Calculated properties

CuCrTaO$_{4}$ [P4$_{1}$22, No. 91] was studied in r²SCAN, where its net spin moment equals 0.00 μB per atom. Within SevenNet-l3i5 (machine-learned potential), ZrMoSi$_{2}$ [Pmm2, No. 25] (remark: doubtful: it relaxed to a cell whose proportions differ from the given one's by over 8%) is found to have a G$_{VRH}$ of 54.60 GPa, an E$_{VRH}$ of 144.2 GPa, a Poisson's ratio (Voigt–Reuss–Hill average) of 0.321, a v$_{L}$ (polycrystal) of 5.871 km s⁻¹, a polycrystalline shear wave velocity of 3.015 km s⁻¹ and a Debye temperature (elastic) of 392.4 K. Ta$_{2}$NbSi$_{6}$ [C222, No. 21] was studied in GGA-PBE, where its longest Nb bond length in the first coordination shell equals 2.839 angstrom. TiO$_{2}$ [P6$_{2}$22, No. 180] was studied in optB88-vdW, where its electron band mass equals 1.21 m0. Measurements on TiO2 (anatase, I41/amd) find an electron mass of 1 m_e (single crystal). Within GGA-PBEsol, cubic CdTe (-1% uniaxial strain along [111]) (remark: doubtful) is found to have a direction-averaged optical dielectric constant of 9.482 and an orientationally averaged refractive index in the long-wavelength limit of 3.079. Experimentally, unstrained CdTe (F-43m) has an electronic permittivity of 7.13 and a refractive index of 2.75 (below the absorption edge). Ga$_{2}$NCl [P$\bar{6}$m2, No. 187] was studied in rev-vdW-DF2, where its mean atomic volume equals 20.4 Å^3/atom. Ta$_{2}$Si$_{3}$C$_{5}$ [I$\bar{4}$m2, No. 119] (+1.6% biaxial strain in the (001) plane, other dimensions held) was studied in GGA-PBEsol, where its density of states within about 0.2 eV of the Fermi energy equals 0.424 states/eV per atom, its E$_{strained}$ − E$_{unstrained}$ equals 8.401 meV atom⁻¹ and its mean in-plane stress σ$_{∥}$ (positive = tensile) equals 6.913 GPa. A sheet of As2Se3 (+1.6% biaxial strain in its plane) was studied in GGA-PBEsol, where its EA equals 3.80 eV. ordered CdS$_{0.25}$Se$_{0.75}$ [P3m1, No. 156] was studied in GW (G0W0@PBEsol), where its calculated min. direct gap equals 1.215 eV. Within GGA-PBEsol, cassiterite (SnO$_{2}$) is found to have a B$_{0}$ of 191 GPa. In the lab, SnO2 (P42/mnm) shows a bulk modulus of 212.3 GPa (cassiterite (rutile structure), 298 K, adiabatic). Within PBE+D3, LiHP$_{2}$O$_{6}$ [R32, No. 155] is found to have an electron band mass of 0.37 m0. Te-I was studied in PBE+D3, where its lowest ω$_{opt}$(Γ) (< 0 if imaginary) equals 82.28 1/cm. PtNi$_{3}$Al$_{4}$ [R3, No. 146] was studied in GGA-PBEsol, where its G$_{VRH}$ equals 84.98 GPa, its E$_{VRH}$ equals 219.6 GPa, its elastic constant C$_{11}$ equals 278.4 GPa, its elastic constant C$_{12}$ equals 114.9 GPa, its elastic constant C$_{13}$ equals 129.8 GPa and its elastic constant C$_{33}$ equals 275.4 GPa. Within r²SCAN, In$_{2}$VCS [P$\bar{6}$m2, No. 187] (remark: doubtful: it includes the strain energy of another functional's geometry) is found to have a formation energy of 0.09 eV/atom. Pt2TlS3 [P-3m1] (-0.75% biaxial strain in the (0001) plane) was studied in SevenNet-l3i5 (machine-learned potential), where its E$_{strained}$ − E$_{unstrained}$ equals 0.769 meV atom⁻¹ and its mean in-plane stress σ$_{∥}$ (positive = tensile) equals -0.710 GPa. TiSiC$_{2}$ [P3m1, No. 156] (+2% biaxial strain in the (0001) plane, other dimensions held) was studied in HSE06+D3(BJ), where its calculated band-gap energy equals 1.99 eV.